r²SCAN shifted to the HSE06 gap gives thallium calcium fluoride (Tl2CaF8) (C2/m, no. 12) a lowest photon energy with direct absorption coefficient α_dir ≥ 1 μm⁻¹ of 5.12 eV, a calculated onset energy in excess of the band gap Eg of 0.27 eV, a lowest photon energy with direct absorption coefficient α_dir ≥ 10 μm⁻¹ of 5.70 eV, an α_direct at λ = 589 nm of 0.00 per μm and a limiting efficiency of a 0.5-micrometre-thick solar cell based on the direct absorption spectrum of 0.0 %.
r²SCAN shifted to the HSE06 gap gives Ga2(HPO3)3·4H2O (P21, no. 4) a lowest photon energy with direct absorption coefficient α_dir ≥ 1 μm⁻¹ of 7.74 eV, a calculated onset energy in excess of the band gap Eg of 0.30 eV, a lowest photon energy with direct absorption coefficient α_dir ≥ 10 μm⁻¹ of 8.32 eV, an α_direct at λ = 589 nm of 0.00 per μm and a limiting efficiency of a 0.5-micrometre-thick solar cell based on the direct absorption spectrum of 0.0 %.